r²SCAN run on YNiSi [Pnma] finished: volume = 17.0 Å³/atom